Simulation summary

1. monoclinic Sc$_{2}$GeO$_{5}$ [C2/c], (310) face: r²SCAN γ$_{surf}$ 1.15 J/m2
2. ZrNiAl-type AlPdGd, (21$\bar{3}$1) face: r²SCAN γ$_{surf}$ 1.35 J/m2